Simulation summary

The reaction Hf(OtBu)4 → C16H35HfO4* + H* (by C-H scission; Hf(OtBu)4 = tetrakis(tert-butoxo)hafnium) on bare Ru(0001) (1.57 nm² cell) was studied in r2SCAN+rVV10 (remark: not checked against measurements), where its energy of the adsorbed products relative to the separated reactants equals -3.14 eV.
the reaction COOH* → CO* + OH* on Mo/Si-terminated tetragonal MoSi2(110) was studied in r2SCAN+rVV10//rev-vdW-DF2 (remark: not checked against measurements), where its reaction energy E_rxn, non-interacting separate adsorbates equals -1.32 eV.
Within RPBE//rev-vdW-DF2, the reaction CH2OH* → CH2* + OH* on Ni(111) (remark: not checked against measurements) is found to have a reaction energy E_rxn, non-interacting separate adsorbates of -0.55 eV.
Within RPBE//rev-vdW-DF2, the reaction NH* → H* + N* on Mo(321) (remark: not checked against measurements) is found to have a reaction energy E_rxn, non-interacting separate adsorbates of -0.29 eV.
Within r2SCAN+rVV10//rev-vdW-DF2, Rh(211): cyclo[C(CCHO)CCHCHCH]* → cyclo[C(CCO)CCHCHCH]* + H* (remark: not checked against measurements; the slab's lower magnetic state isn't used) is found to have a reaction energy E_rxn, non-interacting separate adsorbates of -0.04 eV.
the reaction SiH3OCH(CH2N(CH3)2)(CH3)* → dmap* + SiH3* on Ni/Si-terminated NiSi(010) (axes b < a < c) (dmap: 1-dimethylamino-2-propoxide) was studied in RPBE//rev-vdW-DF2 (remark: not checked against measurements; a pose with a barely broken bond is lower), where its reaction energy E_rxn, non-interacting separate adsorbates equals -0.94 eV.
Within RPBE//rev-vdW-DF2, Al(CH3)3Cl(ads) → Al(CH3)3(ads) + Cl(ads) on the W(110) surface (remark: this method puts whole depositions too far uphill; a bond is so stretched that an adsorbate may be little more than its pieces) is found to have a reaction energy E_rxn, non-interacting separate adsorbates of 0.09 eV.
Within RPBE//r2SCAN+rVV10, the etch step *PtCl3 + *Cl → PtCl4(g) (the Pt is an adatom, and takes Cl from the terrace) on Cl-covered Pt(111) (3.7 Cl atoms per nm² on the terrace) (cell area 1.07 nm²) (remark: not checked against measurements; its electronic state is in doubt) is found to have an E_rxn to the adsorbed product state of 0.30 eV and a reaction energy to the adsorbed product in its most stable configuration found of 0.21 eV.
Within r2SCAN+rVV10//rev-vdW-DF2, the reaction Co(CH3CH(CH2)CH3)(tmeda)Cl* + H* → Co(tmeda)Cl* + CH3CH(CH3)CH3* on Al/Co-terminated CoAl(110) (tmeda: tetramethylethylenediamine) (remark: this method puts whole depositions too far uphill; a bond is so stretched that an adsorbate may be little more than its pieces; the energy of spin polarization is rev-vdW-DF2's; the slab's lower magnetic state isn't used) is found to have a reaction energy E_rxn, non-interacting separate adsorbates of -0.52 eV.
SiHF3(ads) → SiHF2(ads) + F(ads) on Ni-terminated δ-Ni2Si(100) (axes b < a < c) was studied in r2SCAN+rVV10//rev-vdW-DF2 (remark: not checked against measurements), where its reaction energy E_rxn, non-interacting separate adsorbates equals 0.31 eV.
Within r2SCAN+rVV10//rev-vdW-DF2, the elementary step SiF2N(CH3)2* → SiFN(CH3)2* + F* on the Si-terminated (011) surface of PtSi (axes b < a < c) (remark: not checked against measurements) is found to have a reaction energy E_rxn, non-interacting separate adsorbates of -0.15 eV.
Within RPBE//r2SCAN+rVV10, the reaction PH* → P* + H* (decomposition of an adsorbed fragment; the group's H moves to a surface Ge atom that is bonded to its site) bridging neighbouring atoms of two dimers in one row (Si and Si) on otherwise bare Si0.5Ge0.5(001)-2×1 surface, biaxially strained by −2.0% to match the in-plane lattice of Si (surface supercell of 2.36 nm²) (remark: not checked against measurements; one random arrangement of the alloy; the reference surface relaxed to a lower form) is found to have a reaction energy (ΔE_rxn) of 0.48 eV and a ΔEr to the product at the lowest-energy site found of -0.23 eV.
The reaction Mo(PhEt)2 → Mo(PhEt)* + PhEt (Mo(PhEt)2 = bis(ethylbenzene)molybdenum) at a full inhibitor layer of acetylacetone (enol) (bound by Hacac + NH2* → C5H7O2* + NH3; 3.4 per nm²), less one molecule per cell, on amorphous Si3N4 with 4.3 NH2 and 4.3 NH per nm² (1.16 nm² cell) was studied in optB88-vdW//r2SCAN+rVV10 (remark: not checked against measurements; its edge-sharing tetrahedra may be unusually reactive; one patch of a glass that a learned potential made; the slab has a lower form), where its overall reaction energy, separated reactants to separated products equals 2.02 eV.
The etch step *NbBr4 + *Br → NbBr5(g) (the Nb is an adatom, and takes Br from the terrace) on Nb(110) with 3.3 Br per nm² on its terrace (1.23 nm² cell) was studied in r2SCAN+rVV10 (remark: not checked against measurements), where its ΔE_rxn including desorption of the products equals 7.95 eV.
Within HSE06-D3(BJ)//r2SCAN+rVV10, the reaction GeH3SiH3(g) → GeH3* + SiH3* (dissociative adsorption; the two halves go to opposite ends of two neighbouring dimers) at whichever two nearby dimer atoms give the lowest path (bare Si and bare Si) on 2×1-reconstructed clean Si(001) (surface supercell of 2.36 nm²) (remark: not checked against measurements; other bonds change too) is found to have a product energy referenced to the separated reactants of -3.52 eV.
Within RPBE//rev-vdW-DF2, the reaction CN* → C* + N* on Si-terminated NbSi2(10-12) (remark: not checked against measurements; the surface itself rearranges) is found to have a reaction energy E_rxn, non-interacting separate adsorbates of -0.27 eV.